formula; symmetry; functional; EFG tensor eigenvalue V_zz for Li [×10²¹ V/m²]; asymmetry parameter η of the Li EFG tensor; magnitude of the Li quadrupole coupling constant [MHz]; highest-frequency Li NQR line [MHz]
monoclinic LiPr(SO4)2; #14; r2SCAN meta-GGA; -0.088; 0.97; 0.085; 0.049